Computed values

At the rev-vdW-DF2 level, In2MnCuF6 (space group Fm-3m) shows a net moment of 0.40 μB/atom.

According to DFT-PBEsol, HfMnAu4 (space group C2/m) has a net moment of 0.70 μB/atom.

At the DFT-HSE06 level, MnPt8 (space group I4/mmm) (+2.25% shear strain between [100] and [001]) shows a net moment of 0.79 μB/atom.

According to TM, Mn9CoPt2 (space group P-3m1) (remark: not the ground state) has a net moment of 0.40 μB/atom.

At the DFT (LDA) level, ordered Al3Mo0.5W0.5Co2 (space group I4/mmm) shows a net moment of 0.00 μB/atom.

According to DFT-PBEsol, CdGdNiGe2 (space group F222) has a net moment of 1.39 μB/atom.

According to DFT-PBEsol, RuCoPbO6 (space group P312) (under 8 GPa pressure) has a net moment of 0.11 μB/atom.

According to BEEF-vdW, FeIr7 (space group Fm-3m) (under 5 GPa pressure) (remark: not the ground state) has a net moment of 0.51 μB/atom.